Compound  Space group  System  Theory  Remark  Result
the reaction Rh(MeCp)(chd)* → Rh(MeCp)* + chd* on Rh(111) precovered with 7.6 O per nm²  -  1.57 nm² cell, chd: 1,3-cyclohexadiene  rev-vdW-DF2  this method missed its lab check on clean surfaces' barriers; the layer has a lower arrangement that the search missed; the search may have missed a lower arrangement of the layer; any barrier to entering the layer is left out; DFT didn't follow the whole path  E$_{a}$,app (from the gas-phase reactant) -0.43 eV
alpha-aluminum(III) oxide  -  defect pair of yttrium at the aluminum position and yttrium at the aluminum position, charge +1, spin 1/2, about C1 symmetry, nucleus: O with 3 Al at 1.88 to 2.01 Å and 1 Y at 2.51 Å, with the most spin  HSE06  -  oxygen-17 hyperfine interaction tensor eigenvalue closest to zero 48.2 MHz; intermediate-magnitude principal value of the ¹⁷O hyperfine tensor 48.3 MHz; ¹⁷O principal hyperfine coupling constant (largest in magnitude) -241 MHz; A$_{iso}$^core(¹⁷O) 81.5 MHz
individual Cu atom on the (100) surface of Pt  -  -  RPBE  the same calculation in r2SCAN+rVV10 missed its lab check on metal adatoms  E$_{b}$ of the adatom relative to the free atom (negative = bound) -3.320 eV
O$_{2}$ on Ir(111) with 1.9 hfac nm⁻² preadsorbed  -  1.61 nm² cell, hfac: hexafluoroacetylacetonate  r²SCAN+rVV10//rev-vdW-DF2  the same calculation in rev-vdW-DF2 missed its lab check on clean surfaces  adsorption energy, with more negative values meaning stronger binding -1.36 eV
2H-WS2 (P63/mmc) with I on 2.08% of the S sites (7.7×10²⁰ cm⁻³)  -  bulk layered crystal, periodic array of neutral dopants, at the undoped r2SCAN+rVV10 lattice, no spin-orbit coupling  TASK on r²SCAN+rVV10 geometries  not checked against measurements; its carriers are neither clearly free nor bound  doping-induced shift of the lowest sublevel of the split conduction band edge (majority spin) -0.299 eV; spectral weight carried by the lowest component of the split majority-spin conduction band edge 27 %; dopant-induced energy shift of the second-lowest level arising from conduction-band-edge splitting in the majority-spin channel -0.069 eV; majority-spin weight of the second-lowest level split from the CBM 35 %; doping-induced shift of the third-lowest level into which the conduction band edge splits, majority spin -0.003 eV; SW of the third-lowest conduction-band-edge sublevel, majority spin 24 %
1,3-C4F6 on bare palladium(111)  -  coverage 0.95 per nm², intact  rev-vdW-DF2  the same calculation in r2SCAN+rVV10 missed its lab check  E$_{ad}$ (negative values indicate attraction to the surface) -2.16 eV
γ-polytype InSe (R3m) where P occupies 6.25% of the Se sites, dopant density 1.1 × 10²¹ cm⁻³  -  bulk layered crystal, periodic array of neutral dopants, site beside 3 In (in its layer's lower half, along z), at the undoped r2SCAN+rVV10 lattice, site symmetry 3m, no spin-orbit coupling  HSE06 on r²SCAN+rVV10 geometries  this method missed its lab check; another form is close in energy, and other methods may prefer it  absorption-edge blueshift 0.586 eV
MoC (molybdenum monocarbide)  P$\bar{6}$m2  Ti solute, rich limits set by the pure elements or spontaneous vacancies, ignoring other compounds  r2SCAN  this method missed its lab check  equilibrium activation energy for diffusion by the Mo vacancy mechanism, relative to its most stable site (Mo-rich limit) 8.68 eV; C-rich equilibrium activation enthalpy of diffusion via V_Mo, with its most stable site as the zero of energy 8.25 eV
a-InZnO (In:Zn = 2:1)  -  O atom (of a hydroxyl; neighbours Zn at 2.01 Å (which has 5 O), Zn at 2.15 Å (5 O), In at 2.19 Å (6 O); H at 0.965 Å; 0.96 Å from the defect) at interstitial H (charge -1; as a hydroxyl; nearest metals Zn at 2.4 Å, In at 2.5 Å, Zn at 2.8 Å, Zn at 2.8 Å and Zn at 2.9 Å)  LAK on r²SCAN geometries  such values missed their lab check; a learned potential made the glass; it may ionize in a larger cell; metals trap two of the electrons, and in HSE06 such forms are almost never as stable as charge +1; includes a lasting rearrangement of the glass  nuclear quadrupole coupling constant C_Q of ¹⁷O -7.92 MHz; asymmetry parameter η of the electric field gradient tensor 0.40
single Si atom interacting with a perfect free-standing graphene monolayer  -  -  transition-state theory on r²SCAN+rVV10  not checked against measurements; bonds of the sheet break open; the atom probably desorbs more easily than it passes; assumes that the spin changes freely; rough, by a factor of ten or more; no tunnelling  log10 k (k in s⁻¹) for crossing the sheet's penetration barrier at 25 °C, starting from the landing site -100.1; lg A for crossing the sheet from the landing state, 25 °C, A in s⁻¹ 11.3; log10 k (k in s⁻¹) for crossing the sheet's penetration barrier at 400 °C, starting from the landing site -37.9; lg A for crossing the sheet from the landing state, 400 °C, A in s⁻¹ 11.4
bare CoO(100)  -  reaction CoCl2* + pyridine(g) → CoCl2(py)* (py = pyridine) at a top Co atom (originally bonded to 5 O), 1.42 nm² cell  r²SCAN+rVV10  not checked against measurements  reaction energy for uptake of the ligand -1.34 eV
Ge (germanium)  -  defect pair of a substitutional tin atom and hydrogen at an interstitial site, at the measured lattice, charge 0, spin 1/2, about C3v symmetry, nucleus: Ge with 4 Ge at 2.44 to 2.45 Å and 1 H at 2.77 Å, 3.97 Å from the atom with the most spin, mean of 3 alike  HSE06  this charge is never the stable one; sensitive to the k-mesh  site spin magnetisation (Voronoi-cell integration) 0.046 electrons; s contribution to the site's PAW-sphere spin magnetisation 0.007 electrons; p-orbital spin population in the atom's PAW sphere 0.025 electrons